Calculated properties

Calculations on fct CoPt with EAM (force field) yield an elastic stiffness constant C44 of 97.46 GPa, a Voigt-Reuss-Hill Poisson ratio ν_VRH of 0.371, a polycrystalline longitudinal elastic wave velocity vl of 4.457 km s⁻¹, a polycrystalline transverse sound velocity of 2.019 km s⁻¹ and a Debye temperature from elastic constants of 289.1 K.

Calculations on Ti2CN (Cmmm, orthorhombic) (shear strain of +1.5% between the [100] and [010] directions) with DFT (PBEsol) yield an electronic DOS in a window of about ±0.4 eV centered on the Fermi energy of 0.307 states/eV per atom.

With WC, we obtain for open-framework silicon (Si24) (remark: doubtful: it includes the strain energy of another functional's geometry) a relative energy (diamond lattice taken as zero) of 95.91 meV per atom.

Calculations on ScTi4TaGa8 (C2/m, monoclinic) (-3% [001] uniaxial strain) with WC yield an electronic DOS in a window of about ±0.4 eV centered on the Fermi energy of 0.669 states/eV per atom.

Calculations on In2CO (P3m1, trigonal) with DFT (PBE) yield an E_form of -0.03 eV per atom.

With DFT (PBEsol), we obtain for MgInAlO4 (R3m, rhombohedral) (+1% [0001] uniaxial strain) a computed smallest valence-to-conduction band gap at the same k-point of 2.757 eV.

Calculations on HgZnS2 (R3m) (-1.6% biaxial strain in the (11-20) plane) with Stillinger-Weber (force field) yield an energy relative to the unstrained structure of 4.947 meV per atom and an average in-plane stress (σxx + σyy)/2 (tensile > 0) of -2.255 GPa.

Calculations on NiCu (P-6m2, hexagonal) with DFT (PBEsol) (remark: doubtful) yield a unit-cell edge length a of 2.467 Å, a unit-cell parameter c of 20.44 Å, a ρ_calc of 9.418 g/cm3, an average nearest-neighbor distance ⟨dNN⟩ of 2.460 Å and a d_min(Ni–any atom) of 2.448 Å.

With GW (G0W0 from PBE), we obtain for Al4PAs2Sb (Pmm2, orthorhombic) a computed band gap of 1.34 eV.

With SevenNet-l3i5 (machine-learned potential), we obtain for MnCoB2 (I-4m2) a lowest optical phonon frequency at Γ (imaginary shown as negative) of 114.0 cm-1.

Calculations on ZrMoTe4 (P-6m2, hexagonal) with rev-vdW-DF2 yield a ρ_calc of 7.009 g/cm3, an average nearest-neighbor distance ⟨dNN⟩ of 2.824 Å, a unit-cell edge length a of 3.697 Å, a unit-cell parameter c of 13.96 Å and a mean Zr-site bond distance (CN = 6) of 2.883 Å.

Calculations on CaHgZn2S4 (P3m1, trigonal) with DFT (PBE) yield a lowest optical phonon frequency at Γ (imaginary shown as negative) of 12.30 cm-1.

With DFT (r2SCAN), we obtain for Li4TiCO6 (C2, monoclinic) ((001) in-plane biaxial strain of -2%) a longest O–X distance (X = first-shell neighbor) of 1.929 Å and a lattice strain Δd/d0 of the (001) planes of 3.020 %.

With HSE06@PBE, we obtain for MgSn5O6 (Cm, monoclinic) a computed band gap of 1.28 eV.

With mBJ, we obtain for MgC2 (I4/mmm) a computed smallest valence-to-conduction band gap at the same k-point of 4.044 eV.

Calculations on SnSi11 (C222, orthorhombic) with SCAN yield an electronic DOS in a window of about ±0.4 eV centered on the Fermi energy of 0.343 states/eV per atom.